* CuZrMg [P4/nmm]: PBEsol theoretical band gap 0.00 eV
* Y2OSeF2 [R-3m]: r2SCAN theoretical band gap 3.03 eV